Simulation summary

At the optB88-vdW//rev-vdW-DF2 level, O-precovered Mo(110) (10.7 O per nm²) with adsorbed HI (1.12 nm² surface supercell) (remark: the same calculation in rev-vdW-DF2 missed its lab check on clean surfaces; an adsorbed state may be short-lived; the layer has a lower arrangement that the search missed) shows an adsorption energy relative to that on the clean surface (positive = destabilized) of 0.03 eV.

According to r2SCAN with a full core hole, an O atom (of a hydroxyl; neighbours Ga at 1.85 Å (which has 4 O), Ga at 1.94 Å (5 O); H at 1.008 Å; 1.01 Å from the defect) at interstitial H (charge +1; as a hydroxyl; nearest metals Ga at 2.2 Å, Ga at 2.3 Å, Ga at 2.6 Å, Ga at 2.9 Å and Ga at 2.9 Å) in amorphous Ga2O3 (smeared by 1 eV, energy axis anchored to the peak position measured for ZnO) (remark: such values missed their lab check; a learned potential made the glass; includes a lasting rearrangement of the glass) has an O K-edge XANES onset energy at σ = 0.25 Mb of 533.83 eV, a centre of gravity of the oxygen K-edge X-ray absorption spectrum over 528–548 eV of 540.06 eV and an energy of the sole O K-edge XANES peak of 539.7 eV.